First-principles data

r2SCAN meta-GGA predicts that Nd2 S5 Sn1 in Pbam, #55 has a bulk over shear modulus of 1.98, a longitudinal sound speed of 4.89 km/s, a transverse sound speed of 2.69 km/s, a mean sound speed of 2.99 km/s, a Debye temperature of 317 K and a minimum lattice thermal conductivity of 0.72 W/(m K).
r2SCAN+rVV10 predicts that Ba5 La1 S6 in C2/m, #12 (remark: metallic, and in good metals electrons carry most of the heat) has a bulk over shear modulus of 1.78, a longitudinal sound speed of 4.47 km/s, a transverse sound speed of 2.54 km/s, a mean sound speed of 2.82 km/s, a Debye temperature of 267 K and a minimum lattice thermal conductivity of 0.54 W/(m K).
r2SCAN+rVV10 gives La6 P2 Sb3 Se1 in C2/m, #12 (remark: metallic, and in good metals electrons carry most of the heat) a bulk over shear modulus of 1.71, a longitudinal sound speed of 4.47 km/s, a transverse sound speed of 2.56 km/s, a mean sound speed of 2.84 km/s, a Debye temperature of 269 K and a minimum lattice thermal conductivity of 0.54 W/(m K).
r2SCAN+U predicts that Cr1 O6 Sn1 Sr2 in P4/mmm, #123 has a bulk over shear modulus of 3.63, a longitudinal sound speed of 6.34 km/s, a transverse sound speed of 2.85 km/s, a mean sound speed of 3.21 km/s, a Debye temperature of 414 K and a minimum lattice thermal conductivity of 1.3 W/(m K).
r2SCAN meta-GGA gives C1 Hf2 In2 in R3̄m, #166 (remark: metallic, and in good metals electrons carry most of the heat) a bulk over shear modulus of 1.87, a longitudinal sound speed of 4.31 km/s, a transverse sound speed of 2.41 km/s, a mean sound speed of 2.68 km/s, a Debye temperature of 297 K and a minimum lattice thermal conductivity of 0.70 W/(m K).
r2SCAN meta-GGA predicts that Al1 Mg8 Zn2 in Immm, #71 (remark: metallic, and in good metals electrons carry most of the heat) has a bulk over shear modulus of 1.80, a longitudinal sound speed of 5.57 km/s, a transverse sound speed of 3.15 km/s, a mean sound speed of 3.50 km/s, a Debye temperature of 382 K and a minimum lattice thermal conductivity of 0.89 W/(m K).
r2SCAN meta-GGA predicts that MnPd9Sb2 in P4/mmm (remark: metallic, and in good metals electrons carry most of the heat) has a bulk over shear modulus of 2.77, a longitudinal sound speed of 4.66 km/s, a transverse sound speed of 2.30 km/s, a mean sound speed of 2.59 km/s, a Debye temperature of 307 K and a minimum lattice thermal conductivity of 0.82 W/(m K).
r2SCAN meta-GGA predicts that Al2 Ir1 Mg1 in Cmcm, #63 (remark: metallic, and in good metals electrons carry most of the heat) has a bulk over shear modulus of 2.46, a longitudinal sound speed of 4.74 km/s, a transverse sound speed of 2.43 km/s, a mean sound speed of 2.73 km/s, a Debye temperature of 316 K and a minimum lattice thermal conductivity of 0.81 W/(m K).
r2SCAN+rVV10 predicts that Ge1 La3 Te2 in Immm, #71 (remark: metallic, and in good metals electrons carry most of the heat) has a bulk over shear modulus of 1.77, a longitudinal sound speed of 4.08 km/s, a transverse sound speed of 2.31 km/s, a mean sound speed of 2.57 km/s, a Debye temperature of 239 K and a minimum lattice thermal conductivity of 0.47 W/(m K).
r2SCAN+rVV10 gives MnSiS4 in C2/m a bulk over shear modulus of 1.44, a longitudinal sound speed of 5.05 km/s, a transverse sound speed of 3.03 km/s, a mean sound speed of 3.35 km/s, a Debye temperature of 378 K and a minimum lattice thermal conductivity of 0.89 W/(m K).
r2SCAN meta-GGA predicts that Cu4 Y1 Zn8 in I4/mmm, #139 (remark: metallic, and in good metals electrons carry most of the heat) has a bulk over shear modulus of 2.72, a longitudinal sound speed of 4.60 km/s, a transverse sound speed of 2.29 km/s, a mean sound speed of 2.57 km/s, a Debye temperature of 316 K and a minimum lattice thermal conductivity of 0.87 W/(m K).
r2SCAN meta-GGA gives Cu1 Na1 S3 Zr1 in Cmcm, #63 a bulk over shear modulus of 2.55, a longitudinal sound speed of 4.31 km/s, a transverse sound speed of 2.19 km/s, a mean sound speed of 2.45 km/s, a Debye temperature of 271 K and a minimum lattice thermal conductivity of 0.67 W/(m K).
r2SCAN meta-GGA gives C14 TmMg₂ (remark: metallic, and in good metals electrons carry most of the heat) a bulk over shear modulus of 1.70, a longitudinal sound speed of 4.17 km/s, a transverse sound speed of 2.39 km/s, a mean sound speed of 2.66 km/s, a Debye temperature of 270 K and a minimum lattice thermal conductivity of 0.58 W/(m K).
r2SCAN meta-GGA gives NiIr2Sn4 in R-3m (remark: metallic, and in good metals electrons carry most of the heat) a bulk over shear modulus of 2.64, a longitudinal sound speed of 4.28 km/s, a transverse sound speed of 2.15 km/s, a mean sound speed of 2.41 km/s, a Debye temperature of 266 K and a minimum lattice thermal conductivity of 0.65 W/(m K).
r2SCAN+U predicts that Fe1 O3 Tl1 in Pnma, #62 has a bulk over shear modulus of 2.51, a longitudinal sound speed of 5.58 km/s, a transverse sound speed of 2.85 km/s, a mean sound speed of 3.19 km/s, a Debye temperature of 421 K and a minimum lattice thermal conductivity of 1.2 W/(m K).
r2SCAN meta-GGA gives Au2 Ba1 Mg5 in Immm, #71 (remark: metallic, and in good metals electrons carry most of the heat) a bulk over shear modulus of 2.15, a longitudinal sound speed of 3.58 km/s, a transverse sound speed of 1.92 km/s, a mean sound speed of 2.14 km/s, a Debye temperature of 219 K and a minimum lattice thermal conductivity of 0.49 W/(m K).
r2SCAN meta-GGA gives Ca1 In4 Ir1 in Pmma, #51 (remark: metallic, and in good metals electrons carry most of the heat) a bulk over shear modulus of 1.81, a longitudinal sound speed of 3.91 km/s, a transverse sound speed of 2.20 km/s, a mean sound speed of 2.45 km/s, a Debye temperature of 256 K and a minimum lattice thermal conductivity of 0.57 W/(m K).
r2SCAN meta-GGA gives Au2 Ni1 Zn3 Zr3 in P6̄2m, #189 (remark: metallic, and in good metals electrons carry most of the heat) a bulk over shear modulus of 3.50, a longitudinal sound speed of 4.42 km/s, a transverse sound speed of 2.01 km/s, a mean sound speed of 2.26 km/s, a Debye temperature of 260 K and a minimum lattice thermal conductivity of 0.70 W/(m K).
r2SCAN meta-GGA gives cadmium diphosphate (Cd₂P₂O₇) in P1̄, #2 a bulk over shear modulus of 2.02, a longitudinal sound speed of 4.87 km/s, a transverse sound speed of 2.66 km/s, a mean sound speed of 2.97 km/s, a Debye temperature of 384 K and a minimum lattice thermal conductivity of 1.1 W/(m K).
r2SCAN meta-GGA gives Ag4 Sr3 Zn4 in Immm, #71 (remark: metallic, and in good metals electrons carry most of the heat) a bulk over shear modulus of 3.11, a longitudinal sound speed of 3.36 km/s, a transverse sound speed of 1.59 km/s, a mean sound speed of 1.79 km/s, a Debye temperature of 185 K and a minimum lattice thermal conductivity of 0.44 W/(m K).
r2SCAN+rVV10 gives MnGeTe4 in P2/m (remark: metallic, and in good metals electrons carry most of the heat) a bulk over shear modulus of 2.56, a longitudinal sound speed of 2.81 km/s, a transverse sound speed of 1.42 km/s, a mean sound speed of 1.59 km/s, a Debye temperature of 157 K and a minimum lattice thermal conductivity of 0.35 W/(m K).
r2SCAN meta-GGA gives Co1 La2 N1 Pd1 in P4/mmm, #123 (remark: metallic, and in good metals electrons carry most of the heat) a bulk over shear modulus of 2.57, a longitudinal sound speed of 4.49 km/s, a transverse sound speed of 2.27 km/s, a mean sound speed of 2.55 km/s, a Debye temperature of 280 K and a minimum lattice thermal conductivity of 0.69 W/(m K).
r2SCAN+rVV10 gives GaAlSeS in P3m1 a bulk over shear modulus of 1.70, a longitudinal sound speed of 3.97 km/s, a transverse sound speed of 2.28 km/s, a mean sound speed of 2.53 km/s, a Debye temperature of 264 K and a minimum lattice thermal conductivity of 0.58 W/(m K).
r2SCAN+rVV10 predicts that Cl3 F3 N3 P3 in Cmc2₁, #36 has a bulk over shear modulus of 1.59, a longitudinal sound speed of 3.01 km/s, a transverse sound speed of 1.76 km/s, a mean sound speed of 1.95 km/s, a Debye temperature of 222 K and a minimum lattice thermal conductivity of 0.53 W/(m K).
r2SCAN meta-GGA gives As2 Ba1 O8 Sn1 in P3̄, #147 a bulk over shear modulus of 1.46, a longitudinal sound speed of 4.24 km/s, a transverse sound speed of 2.54 km/s, a mean sound speed of 2.81 km/s, a Debye temperature of 341 K and a minimum lattice thermal conductivity of 0.86 W/(m K).
r2SCAN meta-GGA predicts that B1 Ga7 N8 in Cm, #8 has a bulk over shear modulus of 1.70, a longitudinal sound speed of 7.90 km/s, a transverse sound speed of 4.54 km/s, a mean sound speed of 5.04 km/s, a Debye temperature of 683 K and a minimum lattice thermal conductivity of 2.0 W/(m K).
r2SCAN meta-GGA gives Ga1 Rh6 Ru1 in P4/mmm, #123 (remark: metallic, and in good metals electrons carry most of the heat) a bulk over shear modulus of 1.90, a longitudinal sound speed of 6.15 km/s, a transverse sound speed of 3.42 km/s, a mean sound speed of 3.81 km/s, a Debye temperature of 473 K and a minimum lattice thermal conductivity of 1.3 W/(m K).
r2SCAN meta-GGA predicts that Au6 Ga1 Pd1 in I4/mmm, #139 (remark: metallic, and in good metals electrons carry most of the heat) has a bulk over shear modulus of 5.70, a longitudinal sound speed of 3.32 km/s, a transverse sound speed of 1.25 km/s, a mean sound speed of 1.42 km/s, a Debye temperature of 165 K and a minimum lattice thermal conductivity of 0.49 W/(m K).
r2SCAN meta-GGA predicts that As6 Hf1 Sc5 in C2/m, #12 (remark: metallic, and in good metals electrons carry most of the heat) has a bulk over shear modulus of 1.47, a longitudinal sound speed of 5.69 km/s, a transverse sound speed of 3.40 km/s, a mean sound speed of 3.76 km/s, a Debye temperature of 411 K and a minimum lattice thermal conductivity of 0.93 W/(m K).
r2SCAN meta-GGA gives Na2PdC2 in P-3m1 a bulk over shear modulus of 2.32, a longitudinal sound speed of 4.88 km/s, a transverse sound speed of 2.55 km/s, a mean sound speed of 2.86 km/s, a Debye temperature of 325 K and a minimum lattice thermal conductivity of 0.81 W/(m K).
r2SCAN meta-GGA gives Ag1 Sc4 Zn3 in R3̄m, #166 (remark: metallic, and in good metals electrons carry most of the heat) a bulk over shear modulus of 1.87, a longitudinal sound speed of 5.19 km/s, a transverse sound speed of 2.90 km/s, a mean sound speed of 3.23 km/s, a Debye temperature of 361 K and a minimum lattice thermal conductivity of 0.86 W/(m K).
r2SCAN+rVV10 gives C₆H₆Cl₂KNO₃S in P2₁/c, #14 a bulk over shear modulus of 2.19, a longitudinal sound speed of 3.71 km/s, a transverse sound speed of 1.98 km/s, a mean sound speed of 2.21 km/s, a Debye temperature of 285 K and a minimum lattice thermal conductivity of 0.80 W/(m K).